Ba2SrScO6 (space group Fm-3m, no. 225) was studied in OFR2, where its volume equals 16.6 Å³ per atom. ZrWN2 (space group P-6) (-2% biaxial strain in the (0001) plane) was studied in DFT (PBEsol), where its density of states within about 0.4 eV of the Fermi level equals 0.169 states/eV per atom, its energy relative to the unstrained cell equals 18.55 meV/atom and its mean in-plane stress, positive in tension equals -12.78 GPa. rhombohedral BN was studied in rVV10, where its electron effective mass equals 0.52 electron masses. Within hybrid DFT (HSE06), PtZn7 (space group Fm-3m, no. 225) (+1.5% biaxial strain in the (110) plane) is found to have a density of states within about 0.2 eV of the Fermi level of 0.193 states/eV per atom. Within vdW-DF3-opt2, Ca2TaPt4Si3 (space group P-4m2, no. 115) is found to have a density of states within about 0.2 eV of the Fermi level of 0.667 states/eV per atom. Fe5Ga (space group P4/mmm, no. 123) (on the lattice of Fe5Si) was studied in DFT (r2SCAN), where its elastic constant C13 equals 150.6 GPa, its elastic constant C33 equals 319.1 GPa, its elastic constant C44 equals 102.8 GPa, its largest spin moment on one atom equals 2.785 μB and its Poisson's ratio (Hill average) equals 0.335. Nb4Ni3Rh (space group Pmmm, no. 47) was studied in DFT (PBEsol), where its lowest optical phonon at the zone centre (negative if imaginary) equals 97.59 cm⁻¹. Within hybrid DFT (HSE06), Co4Ga (space group I4/m, no. 87) (no spin) is found to have a density of states within about 0.4 eV of the Fermi level of 0.547 states/eV per atom.